Computed values

According to PBEsol, SnSi₂ [Pm, monoclinic] has a minimum pair distance r_min around Sn sites of 2.534 Å.
At the r²SCAN+rVV10 level, SnSTe [P2/m, monoclinic] shows a minimum pair distance r_min around Sn sites of 2.614 Å.